Ni3Fe4(PO4)6 (space group P-1, no. 2), (01-1)-oriented surface, terminated by O (out of NiO2) over NiO (out of NiO2) and PO2, from the bulk band edges by r2SCAN+U → conduction band minimum below the vacuum level 5.5 eV
TaNb4C4 (space group I4/m, no. 87), (110)-oriented surface, terminated by NbC over C by r2SCAN → E_vac − EF 3.5 eV